Simulation summary

Crystal, Space group, Theory, Bulk elastic modulus [GPa], measured
cesium tribromocuprate(II), I4/mcm, r²SCAN+rVV10, 21, -
UN, R-3m, r²SCAN, 189, UN (Fm-3m): bulk modulus 200 GPa